DFT results

When orthorhombic C4 Hf2 N1 Nb1 Ti2 in Imm2, orthorhombic is calculated with SevenNet-0 (machine-learned potential), the formation energy is -1.05 eV/atom.
When TaWGeSi3 in Amm2 is calculated with SevenNet-l3i5 (machine-learned potential), the formation energy is -0.24 eV/atom.
We ran PET-MAD-S 1.6 (machine-learned potential) on orthorhombic Br3 Cd3 Cl1 F2 in Fmm2, orthorhombic and found that its formation energy is -1.48 eV/atom.
When Si4C3Sn in Pm is calculated with optB86b-vdW (remark: doubtful: it includes the strain energy of another functional's geometry), the formation energy is 0.54 eV/atom.
When monoclinic Co3 Nb3 Ni5 in Cm, monoclinic is calculated with DFT (LDA) (remark: doubtful: it includes the strain energy of another functional's geometry), the formation energy is -0.21 eV/atom.
When monoclinic Cl4 Cs2 Hg1 in P2₁, monoclinic is calculated with DFT-PBEsol, the formation energy is -1.51 eV/atom.
When tetragonal Al2 Cu1 Ru1 in P4/mmm, tetragonal is calculated with DFT (LDA) (remark: doubtful: it includes the strain energy of another functional's geometry), the formation energy is -0.50 eV/atom.
When monoclinic Al1 As4 Ga2 P2 Sb3 in Cm, monoclinic is calculated with DFT-PBEsol, the formation energy is -0.08 eV/atom.